DFT results

According to r²SCAN+rVV10, an unsupported (111) nanosheet comprising 5 cationic layers of orthorhombic Pca21-HfO2 (polar axis: c, adsorbed H2O: 1 per face, cell area: 45 Å²) (remark: not checked against measurements) has an average bond length of OH coordinated to 1 cation on the positively polarized surface of 2.03 Å, a mean Bader charge on OH bonded to 1 cation at the positive polar face of -0.66 e, a mean bond length ⟨d⟩ between OH and its 2 cation neighbours on the face with positive bound charge of 2.15 Å and an average net Bader charge of 2-fold cation-coordinated OH at the positive polar surface of -0.69 e.